Calculated properties

tetragonal intermetallic TaW2Pd (P4/nmm, no. 129) (compare: mixture) was studied in LDA against the same mixture relaxed again, where its E(compound) − E(competing-phase mixture) in DFT-LDA equals 43 meV atom⁻¹.
Within LDA against the same mixture relaxed again, monoclinic KNaCaLu4O8 (P2_1/m, no. 11) (compare: mixture) is found to have an E(compound) − E(competing-phase mixture) in DFT-LDA of 51 meV atom⁻¹.